First-principles data

When rhombohedral ZrCrN₂ [R3̄m] (at 6 gigapascals) is calculated with BLYP, the N(E) within ~0.2 eV of E_F is 0.252 states/eV per atom, the mean carrier speed at the Fermi energy is 5.888 10⁵ m/s, the spin polarization ratio near the Fermi energy is -69.87 % and the maximum local spin moment is 2.247 μB.

When HfMoSe4 [P2/m] is calculated with LDA (VWN), the N(E) within ~0.2 eV of E_F is 0.590 states/eV per atom.

We ran RPBE on monoclinic Sb₂RuAlO₆ [C2/m] (at 12 gigapascals) and found that its N(E) within ~0.2 eV of E_F is 0.320 states/eV per atom and its spin polarization ratio near the Fermi energy is -19.52 %.

When CrWN2 [Pmm2] (+2% uniaxial strain along [010]) is calculated with revPBE, the N(E) within ~0.2 eV of E_F is 0.648 states/eV per atom and the mean carrier speed at the Fermi energy is 3.313 10⁵ m/s.

We ran DFT-PBEsol on Si3C2Ge [I-4m2] (+1.6% uniaxial strain along [110]) and found that its N(E) within ~0.2 eV of E_F is 0.200 states/eV per atom.

We ran DFT-PBEsol on orthorhombic WMoRu₅Ir [Amm2] (under +1.2% shear between [100] and [001]) and found that its N(E) within ~0.2 eV of E_F is 0.843 states/eV per atom, its strain energy is 1.249 meV per atom and its shear component of the stress tensor is 2.382 GPa.

When hexagonal WTaO₄ [P6̄m2] is calculated with vdW-DF-C09, the N(E) within ~0.2 eV of E_F is 0.475 states/eV per atom.

When AuCd2 [Fm-3m] is calculated with DFT-PBEsol, the N(E) within ~0.2 eV of E_F is 0.392 states/eV per atom and the mean carrier speed at the Fermi energy is 11.29 10⁵ m/s.